DFT results

At the r²SCAN level, Ir3CoAg4Te8 (R-3m, #166) shows a volumetric mass density of 8.003 g/cm³, an average nearest-neighbor distance of 2.627 Å, an a-axis length of 7.929 Å, a c lattice constant of 23.87 Å, an Ir–neighbour distance averaged over the 6 closest atoms of 2.656 Å and a Co–neighbour distance averaged over the 6 closest atoms of 2.592 Å.